First-principles data

HSE06+D3(BJ) run on O vacancy in the near-interface region of amorphous HfO2 on a single WS2 layer, site in the amorphous HfO2 film, 2.2 Å off interface 2, CN = 3 (Hf) (remark: one site in one model; shallow levels aren't counted; a lower structure may be missing) finished: energetically favoured defect charge q throughout the energy gap of single-layer WS2 = 2 e